Q: What does DFT (LDA) give for the (010) face of CoMnS3 [P2_1/m, #11] (film 8.2 angstroms in thickness) (remark: doubtful)?
A: The electron work function is 5.43 eV.

Q: What does SCAN give for a Sn substitutional on Si (4-fold site) in Ce2Si7 [Cmmm, #65] (on 1 of 28 sublattice sites)?
A: The density of states within about 0.4 eV of the Fermi energy is 0.924 states/eV per atom.